formula  space group  theory  result  experimental value
Cu5NiMn6O16  No. 20  r2SCAN+U  mass density 5.61 g cm⁻³; energy relative to competing phases 9 meV atom⁻¹; total DOS at the Fermi energy 0.07 per eV per atom  -
RhTi4Te10  No. 12  r2SCAN+rVV10  mass density 6.40 g cm⁻³; energy relative to competing phases 16 meV atom⁻¹; cohesion energy 4.11 eV atom⁻¹; total DOS at the Fermi energy 0.13 per eV per atom  -
AgCu9Be5Si5Te20  No. 82  r2SCAN+rVV10  mass density 5.67 g cm⁻³; energy relative to competing phases 24 meV atom⁻¹; cohesion energy 3.52 eV atom⁻¹  -
PdRuSbTe3  No. 4  r2SCAN+rVV10  mass density 8.58 g cm⁻³; energy relative to competing phases 54 meV atom⁻¹; cohesion energy 3.92 eV atom⁻¹; total DOS at the Fermi energy 0.37 per eV per atom  -
ordered Mg0.5Zn0.5O  No. 141  DFT-r2SCAN  mass density 5.32 g cm⁻³; energy relative to competing phases 46 meV atom⁻¹; cohesion energy 4.47 eV atom⁻¹  -
Sc2GaTe  No. 11  DFT-r2SCAN  mass density 5.31 g cm⁻³; energy relative to competing phases 13 meV atom⁻¹; cohesion energy 4.30 eV atom⁻¹; total DOS at the Fermi energy 0.54 per eV per atom  -
PdTe3  No. 164  r2SCAN+rVV10  mass density 7.77 g cm⁻³; energy relative to competing phases 28 meV atom⁻¹; cohesion energy 3.22 eV atom⁻¹; total DOS at the Fermi energy 0.37 per eV per atom  -
Ti4N5  No. 12  DFT-r2SCAN  mass density 4.67 g cm⁻³; energy relative to competing phases 27 meV atom⁻¹; cohesion energy 6.48 eV atom⁻¹; total DOS at the Fermi energy 0.21 per eV per atom  -
cubic BaTiO3  No. 221  DFT-r2SCAN  mass density 6.08 g cm⁻³; energy relative to competing phases 9 meV atom⁻¹; cohesion energy 6.43 eV atom⁻¹  density 6 g/cm³ (cubic perovskite, approximate)
KIrPtSi2  I-4m2  DFT-r2SCAN  mass density 7.81 g cm⁻³; cohesion energy 5.16 eV atom⁻¹; total DOS at the Fermi energy 0.187 per eV per atom  -
AlAsO4  No. 13  DFT-r2SCAN  mass density 5.22 g cm⁻³; energy relative to competing phases 33 meV atom⁻¹; cohesion energy 5.11 eV atom⁻¹  AlAsO4 (P3121): density 3.25 g/cm³
Sc3SiSe2  No. 15  DFT-r2SCAN  mass density 4.33 g cm⁻³; energy relative to competing phases -4 meV atom⁻¹; cohesion energy 5.18 eV atom⁻¹; total DOS at the Fermi energy 0.32 per eV per atom  -